DFT results

DD-r2SCAN run on wurtzite GaN in P63mc, vacancy of Ga next to a vacancy of N, net spin 1 μB at charge -1 and 0 μB at charge -2 (remark: such values missed their lab check) finished: emission width at 0 K (electron capture at charge -1) = 0.43 eV, emission width at 0 K (hole capture at charge -2) = 0.38 eV
DD-r2SCAN run on monoclinic hafnium dioxide, As_Hf, net spin moment: 0 μB for charge +1, 1 μB for charge 0 (remark: one charge is never the lowest (negative U); such values missed their lab check) finished: emission width at 0 K (electron capture at charge +1) = 0.56 eV
r²SCAN run on monoclinic zirconium oxide, Ru_Zr, net spin moment: 0 μB for charge -2, 1 μB for charge -3 (remark: a lower electronic state was found; one charge is never the lowest (negative U); one vibration describes it poorly; one charge would lose its carrier to a band; the host also self-traps holes; such values missed their lab check) finished: emission width at 0 K (hole capture at charge -3) = 0.44 eV
DD-r2SCAN run on 4H-carborundum in P6_3mc, Rh_Si, Si_h site, net magnetic moment 0 μB when the charge is +1 and 1 μB when it is 0 (remark: such values missed their lab check) finished: emission width at 0 K (electron capture at charge +1) = 0.38 eV, emission width at 0 K (hole capture at charge 0) = 0.37 eV
HISS run on rutile titanium(IV) oxide in P4_2/mnm, Ag_Ti, net spin moment: 1 μB for charge -2, 0 μB for charge -3 (remark: depends on the cell's size; the host also self-traps holes; such values missed their lab check) finished: emission width at 0 K (hole capture at charge -3) = 0.49 eV
DD-r2SCAN run on β-trisilicon tetranitride, Nb_Si, μ_tot(q = -3) = 0 μB, μ_tot(q = -4) = 1 μB, q = -3 in a metastable atomic configuration (remark: one charge is never the lowest (negative U); an unsure charge correction; such values missed their lab check) finished: emission width at 0 K (electron capture at charge -3) = 0.53 eV, emission width at 0 K (hole capture at charge -4) = 0.54 eV
HISS run on cubic diamond (carbon), (Ge_C–Va_C) defect complex, net spin moment: 2 μB for charge 0, 1 μB for charge -1 (remark: such values missed their lab check) finished: emission width at 0 K (electron capture at charge 0) = 0.24 eV, emission width at 0 K (hole capture at charge -1) = 0.09 eV
HISS run on zinc-blende Si0.5Ge0.5 in F-43m, Fe_i, ordered compound, not a random alloy, M_tot(q = +1) = 3 μB, M_tot(q = 0) = 2 μB (remark: such values missed their lab check) finished: emission width at 0 K (hole capture at charge 0) = 0.14 eV
HSE run on corundum (aluminium oxide), S_O, μ_tot(q = +3) = 1 μB, μ_tot(q = +2) = 0 μB, q = +3 in a metastable atomic configuration (remark: one charge is never the lowest (negative U); such values missed their lab check) finished: emission width at 0 K (electron capture at charge +3) = 0.81 eV
HSE run on α-quartz silicon(IV) oxide in P3_221, As_Si, net spin moment: 1 μB for charge 0, 0 μB for charge -1 (remark: one charge is never the lowest (negative U); such values missed their lab check) finished: emission width at 0 K (electron capture at charge 0) = 0.72 eV, emission width at 0 K (hole capture at charge -1) = 0.65 eV
DD-r2SCAN run on InGaZnO4 in P2/m, P on O's site, with its cations ordered, on the O site with 3 In + 1 Zn neighbours at a mean 2.12 Å, net spin 1 μB at charge +6 and 0 μB at charge +5 (remark: it has rearranged away from the named sites; one charge is never the lowest (negative U); an unsure charge correction; such values missed their lab check) finished: emission width at 0 K (electron capture at charge +6) = 0.42 eV
HISS run on elemental silicon-I, N_Si, net spin moment: 1 μB for charge 0, 0 μB for charge -1 (remark: such values missed their lab check) finished: emission width at 0 K (hole capture at charge -1) = 0.22 eV
DD-r2SCAN run on monoclinic gallia, (Va_O–Va_O) defect complex, 3-fold Ga-coordinated O site (mean distance 1.87 Å) and 3-fold Ga-coordinated O site (mean distance 1.87 Å), total magnetic moment 1 μB for q = +1 and 0 μB for q = 0, metastable configuration for q = +1 (remark: one charge is never the lowest (negative U); such values missed their lab check) finished: emission width at 0 K (electron capture at charge +1) = 0.55 eV